interstitial H in amorphous In-Sn oxide (In:Sn = 9:1), 153-atom sample no. 1 by HISS + transition-state theory with r²SCAN prefactors (remark: a learned potential made the glass; the activation energy is too high, to judge by measurements on In-Ga-Zn oxides) => log10(D [cm²/s]) (q = +1, T = 100 °C) -20.5, log10(D [cm²/s]) (q = +1, T = 200 °C) -16.3, log10(D [cm²/s]) (q = +1, T = 300 °C) -13.4, log10(D [cm²/s]) (q = +1, T = 400 °C) -11.5
OH-functionalized Si(111) surface with one group bonded to each top-layer Si, band of the Si-O stretch of OH bonded to Si (the higher in wavenumber of 2 such; one mode per cell) at the reacting site before the step O-H* + HfCl4 → O-HfCl3* + HCl, 1.2 nm² cell by r²SCAN+rVV10 (remark: an idealized termination) => d_avg of the bonds involved in the stretching mode 1.672 Å, Cartesian spring constant between the bonded atoms along the internuclear axis 22.7 eV/Å²
reaction HI* → H* + I* on Ru(0001) precovered with 1.3 dmpd per nm², 1.59 nm² cell, dmpd: 2,4-dimethylpentadienyl by harmonic transition-state theory on optB88-vdW//rev-vdW-DF2 (remark: the same calculation in rev-vdW-DF2 missed its lab check on clean surfaces' barriers; any barrier to entering the layer is left out; the saddle is mainly another motion than the bond's breaking) => log10(reaction probability per collision from the gas) at 300 °C, site blocking by the layer ignored 0.0
short-circuited Ag(001)/PbTiO₃(001)/Ag(001) capacitor with a tetragonal P4mm film, 16 cation planes thick, ending in TiO2 below and PbO above, fcc Ag strained to fit the film, abrupt single-domain model, polarized toward the top interface, reached by spontaneous reversal from the opposite polarity, planes counted from the interface that the polarization points away from by r²SCAN+rVV10 (remark: not checked against measurements; the electrode is strained by up to 5.0%) => average cation Bader charge in cation layer 7 2.30 e, average cation Bader charge in cation layer 8 1.43 e, average cation Bader charge in cation layer 9 2.30 e, average cation Bader charge in cation layer 10 1.43 e, average cation Bader charge in cation layer 11 2.30 e, average cation Bader charge in cation layer 12 1.43 e
amorphous 10:1:1 indium-gallium-zinc oxide, O atom (neighbours Ga at 1.84 Å (which has 4 O), Zn at 1.87 Å (4 O), In at 2.12 Å (5 O); 3.91 Å from the defect) at an O vacancy holding one H (charge -1; as H on metal; the missing O was bonded to 2 In and 1 Ga; nearest metals In at 1.6 Å, In at 2.1 Å, Ga at 2.4 Å, Zn at 3.6 Å and In at 3.9 Å) by HSE06 ΔSCF on r²SCAN geometries (remark: not checked against measurements; a learned potential made the glass; it may ionize in a larger cell; metals trap two of the electrons, and in HSE06 such forms are almost never as stable as charge +1; without the cell's charged background, about 0.2 eV higher per unit of positive charge) => XPS chemical shift ΔEb of the O 1s level relative to its mean in the defect-free film 0.01 eV
Al(C₂H₅)₂F + HF → Al(C₂H₅)F₂ + C₂H₆ (gas-phase protonolysis) by r²SCAN-D4//ωB97X-D3(BJ) => H(products) − H(reactants) at 298 K -200.3 kJ/mol
Si-C bond-breaking step in the wet etch of Si(OH)F₂-CH₃ (cluster model of an organosilicate low-k dielectric) by aqueous OH⁻ with N(CH₃)₄⁺, 3 further explicit waters, etchant at 1 mol/L, its parts already together, associative path by ωB97M-V/C-PCM//B3LYP-D4 (remark: this method missed its lab check; the change with temperature is unreliable) => log10 of the reaction rate per bond in 1/s from the Eyring equation at 80 °C with the preassociated etchant complex at 1 M -8.7
Ti2N (P42/mnm), Ga on Ti's site by RPBE on r²SCAN geometries (remark: not checked against measurements) => solution energy of Ga relative to bulk Ga and bulk Ti 3.00 eV
monoclinic HfO2 (P21/c), N on O's site next to Ta on Hf's site, on the O site with 4 Hf neighbours at a mean 2.20 Å, net spin 0 μB at charge 0 and 1 μB at charge -1 by r2SCAN (remark: such energies were too low in their lab check) => vertical defect-to-conduction-band transition energy, initial charge -1 1.02 eV
wet-etch reaction in which aqueous F⁻ breaks the Si-Si bond of silicon modeled as a Si(SiH₃)(OH)₂-SiH₃ cluster, no further explicit waters, etchant at 1 mol/L, associative path by LC-ωPBE-D3(BJ)/SMD//B3LYP-D4 (remark: this method missed its lab check; with so few waters the separated reactants lie too high, so the etchant seems too reactive) => free energy of the pre-reaction complex with respect to the isolated reactants at 25 °C -36.6 kJ/mol, free energy of the Si–F bond-forming transition state TS1 relative to the isolated reactants at 25 °C -14.8 kJ/mol, G(first intermediate, adduct) − G(separated reactants) at 25 °C -39.5 kJ/mol, ΔG(TS2, Si–Si cleavage) vs. separated reactants at 25 °C -22.9 kJ/mol, G_rel of intermediate 2 after bond scission and attachment of a new group to the center (25 °C, reference: separated reactants) -33.0 kJ/mol, ΔG(TS3, H transfer) vs. separated reactants at 25 °C -31.8 kJ/mol
amorphous In-Ga oxide (In:Ga = 3:1), O atom (bonded to 2 In and 1 Ga; 3.41 Å from the defect) at an O vacancy holding one H (charge -1; as H on metal; the missing O was bonded to 3 In and 1 Ga; nearest metals In at 2.1 Å, In at 2.2 Å, Ga at 2.5 Å, In at 2.7 Å and In at 3.6 Å) by LAK on r²SCAN geometries (remark: such values missed their lab check; a learned potential made the glass; it may ionize in a larger cell; metals trap two of the electrons, and in HSE06 such forms are almost never as stable as charge +1) => oxygen-17 quadrupolar coupling C_Q 4.57 MHz
Co(tmeda)Cl2 adsorbed on Co/Si-terminated CoSi(100) precovered with 20.5 Co per nm², 1.56 nm² cell, tmeda: tetramethylethylenediamine by rev-vdW-DF2 (remark: an adsorbed state may be short-lived; it may split as it lands) => shortest Co-Co bond length at the adsorbate/surface interface 2.37 Å, shortest Cl-Co distance (adsorbate Cl, surface Co) 2.27 Å, longest Co–N bond in the adsorbed species 2.21 Å, longest C–N bond in the adsorbed species 1.49 Å, adsorbate C–C bond length 1.52 Å, longest Co–Cl bond in the adsorbed species 2.48 Å